Q: What does SevenNet-0 (machine-learned potential) give for Ni4Cd3Si3 [Pm] (remark: doubtful: it relaxed to a cell whose proportions differ from the given one's by over 8%)?
A: The ΔEf is -0.3 eV atom⁻¹.

Task: estimate the PBE0@PBE result for In2TeSe [P3m1].
Answer: calculated direct gap Eg,dir 1.368 eV